Simulation summary

| Compound | Symmetry | Case | Method | Remark | Result |
|---|---|---|---|---|---|
| bare Mo(110) | - | surface Mo atom (bonded to 10 Mo, and to 2 O of the adsorbate; 0.1 Å above the adsorbate-free surface's top heavy atom; one of 2 alike) beside reacted RuO4 (split into ORu (on Mo) and 3 × O (on Mo)), coverage 0.89 per nm² | RPBE ΔSCF on r²SCAN+rVV10 geometries | its lab check passed, but had no case like this; other products may be lower | Mo 3d5/2 BE (vs. E_F, one-point calibration to experiment) 228.11 eV; XPS chemical shift of Mo 3d5/2 from the substrate component 0.21 eV |
| Al2 Ti1 | Cmmm, #65 | Ti on Al's site paired with one Al vacancy, with the a axis shorter than b | PBEsol | not checked against measurements | E_bind (positive means attraction) for Al vacancy and Ti on Al's site 0.15 eV |
| Ag2 As2 Ba1 | I4/mmm, #139 | r2SCAN structure | r²SCAN + SOC + Boltzmann transport with a constant mean free path | the same calculation in r2SCAN missed its lab check; the mean Hall coefficient's sign depends on the scattering that is assumed | 295 K ordinary Hall coeff. (low field, B along a, − for electrons, + for holes) -8.70 ×10⁻¹⁰ m³/C; low-field ordinary R_H (295 K, H ∥ c) -4.54 ×10⁻¹⁰ m³/C; direction-averaged ordinary low-field Hall coefficient R_H at 295 K (negative for electrons) -7.32 ×10⁻¹⁰ m³/C |
| wurtzite AlN with Ca on 16.7% of the cation sites and Ti on 16.7% of the cation sites | - | stress-free, one quasi-random Al32Ca8Ti8N48 cell | PBEsol | the same calculation in r2SCAN+rVV10 missed its lab check | k_t^2 8.9 % |
| 4H-SiC | P63mc, #186 | W in an interstitial position, 4H polytype, charge +1, spin 1/2, about C3v symmetry, nucleus: C with 4 Si at 1.88 to 2.00 Å and 1 W at 2.31 Å, 2.31 Å from the atom with the most spin, mean of 3 alike | r²SCAN on HSE06 geometries | - | Voronoi atomic spin population ρ 0.008 electrons |
| reaction 1/2 [RuCl2(CO)3]2(g) + HCOOH(g) → Ru(s) + CO2(g) + 3 CO(g) + 2 HCl(g) | - | - | ωB97M-V with measured sublimation enthalpies | this method missed its lab check | ΔH_r at 298 K 1.67 eV |
| gas-phase dissociative ionization e⁻ + Ir(MeCp)2 → Ir(MeCp) + MeCp⁺ + 2 e⁻ | - | - | PBE0-D3(BJ)//ωB97X-D3(BJ) | not checked against measurements; a ground state's spin is unsure | 0 K thermochemical threshold energy 12.51 eV |
| Ir | Fm-3m | P on Ir's site | r²SCAN + defect scattering theory | spin-orbit coupling would change it | residual resistivity per atomic percent in the dilute limit 4.87 μΩ cm per at.% |
| the gas-phase reaction CH2CHOH → C2H2 + H2O | - | - | ωB97M-V//PBE0-D3(BJ) | this method missed its lab check on main-group barriers | transition-state enthalpy relative to reactants at 298 K, one step 323.8 kJ mol⁻¹ |
| gaseous AlCpMe2⁺ | - | doublet, cation of: (cyclopentadienyl)dimethylaluminium | ωB97X-D3(BJ) | - | lowest spin population on any one methyl ligand from Hirshfeld analysis 0.15; Hirshfeld spin pop. per CH3 ligand (max) 0.65 |
| CF3CFBr + F channel of gas-phase C2F5Br dissociation | - | parent molecule: bromopentafluoroethane | r²SCAN-D4//ωB97X-D3(BJ) | not checked against measurements | energy required to break the bond at T = 0 K 4.80 eV |
| Al2 Y1 | Fd-3m, #227 | - | r²SCAN | not checked against measurements | squared intraband plasma frequency in energy units, ħ²ω_p² 13.8 eV² |
| freestanding (10-10)-oriented film of wurtzite AlN (P63mc, 6 cation layers thick) | - | 2×1 cell, with 1 H2O taken up on each face per 31 Å² cell | r²SCAN+rVV10 | not checked against measurements | average bond length in cation layer 1 from the surface (averaged over both surfaces) 1.877 angstrom; average bond length in cation layer 2 from the surface (averaged over both surfaces) 1.890 angstrom; average bond length in cation layer 3 from the surface (averaged over both surfaces) 1.888 angstrom |
| P2 Pt5 | C2/c, #15 | r2SCAN structure, axes b < c < a | PBEsol + Boltzmann transport with a constant mean free path | the same calculation in r2SCAN missed its lab check | apparent charge-carrier density from the modulus of the mean Hall constant at 295 K 10.5 ×10²² cm⁻³; μ_H(295 K) per nm of mean free path 0.335 cm²/(V s) |
| Hf1 Sb2 | P4/nmm, #129 | r2SCAN structure | PBEsol | - | ρ₀λ product along a (constant mean free path approximation) 14.2 ×10⁻¹⁶ Ω m²; resistivity–mean free path product for transport along c, constant-λ approximation 47.4 ×10⁻¹⁶ Ω m²; ρ×λ figure of merit (constant mean free path, from the isotropic average of the conductivity tensor) 18.5 ×10⁻¹⁶ Ω m² |
| complex formation in water (H2P2O7²⁻ + [Al(H2O)6]³⁺ ⇌ [Al(H2P2O7)(H2O)5]⁺ + H2O) | - | ligand, in any protonation state: pyrophosphate | r²SCAN-D4/SMD//B3LYP-D4 with 12 explicit outer waters | the same calculation in ωB97M-V/SMD missed its lab check; the method's mean absolute error on like measurements is 1.9 log units | log K for binding at 25 °C 3.0 |
| Si3N4 film on the Si(111) substrate | - | Si atom (bonded to 1 H at 1.48 Å and 3 N at 1.70 to 1.74 Å; 5.1 Å into the amorphous Si3N4 from the interface) in a stack | HSE06 | one small model of the interface | IAO-derived net atomic charge q(Si) in the ground state 1.32 e |
| bare W(110) | - | tetraisopropoxohafnium adsorbed on a full inhibitor layer of butanethiol (bound by BuSH → C4H9* + S* + ½ H2; 2.7 per nm²), less one molecule per cell,, 1.48 nm² cell, gas at 10 Pa | transition-state theory on rev-vdW-DF2//r²SCAN+rVV10 | not checked against measurements; with estimated vibrations | lg θ_eq for molecular adsorption at 250 °C, with no reactions considered -1.5 |
| the reaction MoCl5* → MoCl4* + Cl* on Si-terminated tetragonal MoSi2(112) precovered with 7.3 H per nm² | - | 1.24 nm² cell | harmonic transition-state theory on rev-vdW-DF2 | this method missed its lab check on clean surfaces' barriers; the surface itself rearranges; the layer rearranges into a higher form than its reference, and a lower one may exist; may be too fast, as any rise to the separated fragments isn't counted | log10 γ (reaction probability per gas-phase collision with the surface, no blocking by the layer, 300 °C) 0.0 |
| free-standing ZrO2 slab (parent phase: non-polar orthorhombic Pbcn, orientation: (100), cation layers: 6) | - | indexed on a 5.0 × 5.6 × 5.2 Å cell, in-plane lattice relaxed, with areas as cut, bare | one-shot HSE06 on r²SCAN+rVV10 orbitals and geometries | not checked against measurements; the Pbcn crystal isn't quite a minimum; the film left that phase as it relaxed, and what it became depends on the search | slab energy in excess of the bulk crystal divided by the total area of both surfaces 1.511 J/m2; relative energy with the bulk monoclinic (P21/c) phase set to zero 565.9 meV per cation |
| monoclinic (P21/c) HfO2 with Lu on 12.5% of the cation sites and compensating vacancies on 3.12% of the O sites | - | stress-free, one quasi-random Hf28Lu4O62 cell | r²SCAN+rVV10 | - | average Bader charge per Lu atom 2.21 e; average Bader charge per Hf atom 2.71 e; average Bader charge per O atom -1.37 e |
| Si–C bond-breaking reaction of Si(OH)3-C(SiH3)3 (a cluster modeling SiC or SiCO) with HF2⁻ in water | - | 3 further explicit waters, etchant at 1 mol/L, associative path | r²SCAN-D4/SMD//B3LYP-D4 | this method missed its lab check; in ωB97M-V/SMD it lies below a neighboring minimum, so is no barrier from that side | Gibbs free energy of TS3 (3 H transfers) relative to the separated reactants at 25 °C 27.4 kJ mol⁻¹ |
| a-TiO2 slab with 4.1 surface OH per nm² | - | reaction HfI4 → HfI3* + I*, 1.46 nm² cell | rev-vdW-DF2//r²SCAN+rVV10 | r2SCAN+rVV10 missed its lab check on barriers; one patch of a glass that a learned potential made | energy barrier with respect to the adsorbed state 0.76 eV; ΔE‡ relative to the separated reactants -1.08 eV |
| CH3CHNHCH3 on the mixed nickel/silicon-terminated NiSi (111) surface | - | - | rev-vdW-DF2 | this method missed its lab check | formation energy relative to CH4(g), NH3(g) and H2(g) 1.13 eV |
| an isolated pair of neutral Pd and Te atoms | - | lowest electronic state found, spin-unrestricted | scalar-relativistic r²SCAN | - | total spin squared ⟨S²⟩ at an interatomic distance of 0.35 Å 2.01; total spin squared ⟨S²⟩ at an interatomic distance of 0.4 Å 2.01; total spin squared ⟨S²⟩ at an interatomic distance of 0.45 Å 2.01; total spin squared ⟨S²⟩ at an interatomic distance of 0.5 Å 1.00; total spin squared ⟨S²⟩ at an interatomic distance of 0.6 Å 0.00; total spin squared ⟨S²⟩ at an interatomic distance of 0.7 Å 0.00 |
| dissociation of adsorbed CH3CH(CH3)CH3 into adsorbed CH3CH(CH2)CH3 and H on the Al/Rh-terminated RhAl(110) surface | - | - | rev-vdW-DF2 | - | r(C···H) of the scissile bond in the transition structure 1.67 angstrom; absolute value of the transition-state imaginary frequency, frozen slab 892 cm-1; net Bader charge of the adsorbate at the transition state -0.14 e; ΔZPE‡ (forward) -0.13 eV |
| polar Pca2₁ phase of ZrO2 with 6.25 cat.% Si | - | stress-free, one quasi-random Zr30Si2O64 cell | HSE06 on r²SCAN+rVV10 geometries | not checked against measurements | calculated energy band gap (counting any defect levels) 5.43 eV |
| cleavage of the Si–O bond by aqueous HF2⁻ in the Si(OSiH3)3-OH cluster model of SiO2 | - | 3 further explicit waters, etchant at 1 mol/L, associative path | ωB97M-V/SMD//B3LYP-D4 | this method missed its lab check | Gibbs free energy barrier at 25 °C (largest rise from the reactants or any preceding minimum) 46.6 kJ mol⁻¹; log10(k_Eyring/s⁻¹) per bond at 25 °C with 1 mol/L etchant 4.6; log k_2 (Eyring, per bond, k_2 in M⁻¹ s⁻¹, 25 °C, infinite dilution) 4.6 |
| a Si dangling bond (backed by three O) near the interface of SiO2 on Si0.75Ge0.25(001) strained to Si | - | 3.6 Å into the amorphous SiO2 from interface 2, total charge 0, reaction: Si-H + HF → Si-F + H2 | HSE06 | one path at one site in one model; the products have a lower arrangement; not checked against measurements | ΔE of the final state (reference: passivated site alone at q = 0 and free HF) -1.16 eV |
| tetragonal HfO2 in P42/nmc with Gd at 12.5% and Ce at 6.25% of the cation sites and O vacancies at 3.12% of the O sites for charge neutrality | - | stress-free, one quasi-random Hf26Gd4Ce2O62 cell | HSE06 on r²SCAN+rVV10 geometries | the same calculation in r2SCAN+rVV10 missed its lab check; the polar phase is strongly distorted; the tetragonal cell is distorted, and is tetragonal only on average | energy above the polar orthorhombic phase (Pca2_1) -9.9 meV per formula unit |
| pristine NiAl (110) facet | - | surface Al atom (bonded to 6 Ni and 2 Al, and to N of the adsorbate; 0.2 Å above the adsorbate-free surface's top heavy atom) beside intact adsorbed tBuNH2, coverage 1.08 per nm² | r²SCAN on r²SCAN+rVV10 geometries | - | net Bader charge of the aluminum atom in the ground state 1.74 e; Bader charge of Al with the core hole (hole charge included) 0.34 e |
| a-SiO2 (1 OH per 6 Si, Si36O75H6 supercell) | - | one Kr atom, at one cell's lowest site, centred 3.53 Å from the nearest atom of the undisturbed glass, closest contact Kr to O 3.55 Å | rev-vdW-DF2 on r²SCAN+rVV10 geometries | not checked against measurements; the glass is a bond-switching model | insertion energy (from the gas phase, negative when bound) -0.33 eV |